Simulation summary

1. Ni3Cu4 in I4/mmm, neutral nickel vacancy (next to 4 Cu and 8 Ni), 35-atom supercell, Cu-rich conditions: BEEF-vdW (remark: doubtful: it includes the strain energy of another functional's geometry) formation energy 1.18 eV
2. BaPdGa in P2_13: DFT-PBEsol formation enthalpy -0.64 eV/atom
3. V4Co5Sb5 in I-4, substitutional hafnium on the vanadium site, 1 out of 8: DFT-HSE06 substitution energy -0.11 eV
4. Mo3IrPtAl3 in R3, neutral iridium-on-platinum antisite defect, 32-site supercell: DFT-HSE06 electronic density of states near the Fermi level (within about 0.4 eV) 0.591 states/eV per atom